Simulation summary

With rigid-ion Morse (force field), we obtain for a wurtzite MgO(10-10) slab (11.4 Å slab) a surface energy of 1.22 J/m^2. In experiments on MgO (Fm-3m), the surface energy is 1.2 J/m² (298 K). With DFT (PBEsol), we obtain for a rhombohedral LaY(11-20) slab (space group R3m, #160) (3.7 Å slab) (remark: doubtful: it includes the strain energy of another functional's geometry) a surface energy of 1.26 J/m^2.